First-principles data

PBE0-D3(BJ) run on gas-phase reaction SbMe2I → SbMe2 + I finished: interatomic distance from antimony to the iodine atom of the leaving ligand in the reactant = 2.735 angstrom, total Wiberg-Mayer bond order to the leaving ligand = 0.91, inverse compliance constant of the breaking bond = 142 N/m, Bader charge of the leaving ligand in the reactant = -0.42 e, D_e (frozen fragment geometries) = 270 kJ/mol